Calculated properties

Ca2ZrO4 (space group Pbam) was studied in r2SCAN, where its density equals 4.23 g/cm³, its energy above competing phases equals -7 meV/atom and its cohesive energy equals 6.52 eV/atom. K2Ge2O5 (space group C2/c) was studied in HSE06, where its volume equals 17 Å³ per atom. Within HSE06, Sr15Cu8CdO24 (space group C2) is found to have a calculated band gap of 3.1 eV. Within r2SCAN+D4, YAsTe (space group Pnma) is found to have a density of 6.41 g/cm³ and an energy above competing phases of -34 meV/atom. MgSnO3 (space group R3c) was studied in r2SCAN, where its static dielectric constant equals 11. Experimentally, MgSnO3 (phase not stated) has a static permittivity of 33 (ceramic, 293 K, at 1 MHz). Ca2Ge (space group Fm-3m) was studied in HSE06, where its calculated band gap equals 1.0 eV. Within r2SCAN+rVV10, Ba4Cu (space group C2/m) is found to have a density of 3.80 g/cm³, an energy above competing phases of 22 meV/atom, a cohesive energy of 2.59 eV/atom and a states at Fermi level of 0.97 per eV per atom. Within r2SCAN, Sc5C (space group C2/m) is found to have a shear modulus of 39 GPa and a Young's modulus of 99 GPa. Within r2SCAN, Sc5Rh4Ag (space group P4/mmm) is found to have a shear modulus of 55 GPa and a Young's modulus of 145 GPa. Within r2SCAN, orthorhombic CaHfO3 (space group Pnma) is found to have an electronic permittivity by r2SCAN of 4.09. NiRh4Ge2 (space group Pnma) was studied in r2SCAN, where its volume equals 13 Å³ per atom. The (100) facet of Pd7Te (space group Fm-3m) was studied in r2SCAN, where its surface energy equals 1.3 J/m².